Computed values

monoclinic Ca3CuPd in P2_1/m by optB88-vdW → density of electronic states g(E) within roughly 0.2 eV on either side of the Fermi level 0.469 states/eV per atom
trigonal CdS3SeZn3 in P3m1, neutral vacant Zn site (Vac_Zn) (next to 4 S), 32-site supercell by r2SCAN → average outward displacement of the defect's nearest neighbors -0.019 angstrom, max. displacement of host atoms 0.215 angstrom